Simulation summary

crystal; symmetry; system; theory; result
Ga2In6Te7S; Amm2, orthorhombic; +2% [100] uniaxial strain, lateral dimensions fixed; r²SCAN; "energy relative to the unstrained structure 2.348 meV atom⁻¹; uniaxial stress σ (positive in tension) 1.244 GPa"
Pb2SbTaO6; P4/mmm, tetragonal; -; LDA; density of electronic states g(E) within roughly 0.2 eV on either side of the Fermi level 0.199 states/eV per atom
Ru3W2; Fmmm, orthorhombic; fixed W2Mo3 cell; PBE; density of electronic states g(E) within roughly 0.2 eV on either side of the Fermi level 1.627 states/eV per atom
tungsten(IV) selenide; -; two-dimensional structure; HSE06; computed Eg^dir 2.005 eV
HfAl2BaO6; P4/mmm, tetragonal; pressurized to 2.5 GPa; HSE06@PBE; computed bandgap 3.8 eV
Zr2TiNiSi4; Pm; -4.5% biaxial strain in the (100) plane; PBE; "lattice parameter along the a axis 5.422 Å; lattice parameter b 3.587 Å; unit-cell parameter c 6.167 Å; density 5.576 g/cc; mean nearest-neighbour distance 2.480 Å; shortest bond length from Ni to its first coordination sphere 2.386 Å"
Al2GaN3; Immm, orthorhombic; -; LDA; effective mass of electrons 0.38 m_0
ZrSb2; Fddd; -2.25% biaxial strain in the (100) plane; PBE; "lattice parameter along the a axis 5.741 Å; lattice parameter b 9.181 Å; unit-cell parameter c 10.44 Å; density 8.084 g/cc; mean nearest-neighbour distance 3.034 Å; shortest bond length from Sb to its first coordination sphere 3.034 Å"